First-principles data

the gas-phase dissociative ionization e⁻ + GeH2(C2H4) → GeH(C2H4)⁺ + H + 2 e⁻ by B2GP-PLYP-D3(BJ)//ωB97X-D3(BJ) (remark: not checked against measurements) → thermochemical threshold energy at 0 K 9.67 eV
the gas-phase dissociative electron attachment e⁻ + Si3Cl8 → SiCl3SiClSiCl3⁻ + Cl, parent molecule: octachlorotrisilane by ωB97M-V//ωB97X-D3(BJ) (remark: not checked against measurements) → thermochemical threshold energy at 0 K 0.95 eV
process e⁻ + Si(SH)3 → Si(SH)2 + SH⁻ (dissociative attachment, gas phase) by r2SCAN-D4//ωB97X-D3(BJ) (remark: not checked against measurements) → thermochemical threshold energy at 0 K -0.08 eV
the gas-phase dissociative electron attachment e⁻ + SeH(OMe) → Se(OMe) + H⁻ by CCSD(T)//ωB97X-D3(BJ) (remark: not checked against measurements) → thermochemical threshold energy at 0 K 2.25 eV
GaHBr + Br⁺ + 2e⁻ channel in the electron ionization of gas-phase GaHBr2 by B2GP-PLYP-D3(BJ)//ωB97X-D3(BJ) (remark: not checked against measurements) → thermochemical threshold energy at 0 K 15.40 eV
gas-phase DEA reaction AsOCl + e⁻ → AsO⁻ + Cl by B2GP-PLYP-D3(BJ)//ωB97X-D3(BJ) (remark: not checked against measurements) → thermochemical threshold energy at 0 K 2.13 eV
gas-phase dissociative ionization e⁻ + MgCl(OMe) → MgCl + OCH3⁺ (rearranged) + 2 e⁻ by r2SCAN-D4//ωB97X-D3(BJ) (remark: not checked against measurements) → thermochemical threshold energy at 0 K 11.20 eV
gas-phase dissociative ionization e⁻ + Fe(CO)3(NCMe) → Fe(CO)2(NCMe)⁺ + CO + 2 e⁻, NCMe: acetonitrile by B2GP-PLYP-D3(BJ)//ωB97X-D3(BJ) (remark: not checked against measurements; spin-contaminated) → thermochemical threshold energy at 0 K 7.30 eV
the gas-phase dissociative ionization e⁻ + GeCl3(NMe2) → GeCl2(NMe2) + Cl⁺ + 2 e⁻ by PBE0-D3(BJ)//ωB97X-D3(BJ) (remark: not checked against measurements) → thermochemical threshold energy at 0 K 16.66 eV
gas-phase ion-pair formation e⁻ + IrMeCl3 → IrCl3⁻ + CH3⁺ + e⁻ by r2SCAN-D4//ωB97X-D3(BJ) (remark: not checked against measurements; a ground state's spin is unsure) → thermochemical threshold energy at 0 K 9.24 eV
gas-phase dissociative electron attachment e⁻ + GeH2(NCMe) → GeH2⁻ + MeCN, NCMe: acetonitrile by PBE0-D3(BJ)//ωB97X-D3(BJ) (remark: not checked against measurements) → thermochemical threshold energy at 0 K -0.40 eV
gas-phase dissociative electron attachment e⁻ + ZnCl(NEt2) → ZnCl + NEt2⁻ by B2GP-PLYP-D3(BJ)//ωB97X-D3(BJ) (remark: not checked against measurements) → thermochemical threshold energy at 0 K 2.33 eV
reaction WF2(NH2)(g) + e⁻ → WF(NH2)⁺(g) + F(g) + 2e⁻ by r2SCAN-D4//ωB97X-D3(BJ) (remark: not checked against measurements; a ground state's spin is unsure) → thermochemical threshold energy at 0 K 13.19 eV
gas-phase ion-pair formation e⁻ + GaMe2(SMe) → GaMe(SMe)⁺ + CH3⁻ + e⁻ by CCSD(T)//ωB97X-D3(BJ) (remark: not checked against measurements) → thermochemical threshold energy at 0 K 9.59 eV
dipolar dissociation (DD) channel e⁻ + CoF(CO) → F⁻ + [Co(CO)]⁺ + e⁻ (gas phase) by PBE0-D3(BJ)//ωB97X-D3(BJ) (remark: not checked against measurements) → thermochemical threshold energy at 0 K 9.06 eV
fragmentation of an isolated InCl2(NH3) molecule into InCl2⁻ and NH3 upon electron attachment by ωB97M-V//ωB97X-D3(BJ) (remark: not checked against measurements) → thermochemical threshold energy at 0 K -2.41 eV